First-principles data

compound & symmetry & case & theory & result \\
\hline
magnesium tin oxide MgSn₅O₆ & Cm & - & PBE+D3(BJ) & calculated E_g 0.73 eV \\
clinoenstatite-type magnesium metagermanate & - & at 6 gigapascals & PBEsol+D3(BJ) & reciprocal of the direction-averaged inverse hole effective mass 1.832 m_0 \\
Zr₃C₂N & P6₃/mcm & - & PET-OMat-S (machine-learned potential) & formation energy -1.11 eV per atom \\
calcium aluminum tantalum oxide Ca₂AlTaO₆ & P4/mmm & - & HSE06@PBE & calculated direct gap E_g,dir 4.182 eV \\